First-principles data

chalcopyrite zinc silicon arsenide by r2SCAN+D3(BJ)-ATM => enthalpy of formation -0.27 eV/atom [expt.: formation enthalpy = -92.9 kJ/mol]
Pd4PtAg4 (I4/mmm), ε_[001] = +2%, uniaxial by r2SCAN meta-GGA => lowest Γ-point phonon frequency excluding acoustic modes (imaginary reported as negative) 97.24 cm^-1